[PBEsol] ScCr2B6 [P6/mmm]: bulk elastic modulus = 250 GPa
[GFN1-xTB (tight binding)] tetragonal In8P7Sb [P-4m2], lattice fixed to that of In8As7Sb: bulk elastic modulus = 49 GPa
[r2SCAN] Nb3Co4Ge2Si2 [Immm]: bulk elastic modulus = 218 GPa
[PET-OMat-S (machine-learned potential)] tetragonal intermetallic Ta4CoW5 [P4/mmm]: bulk elastic modulus = 241 GPa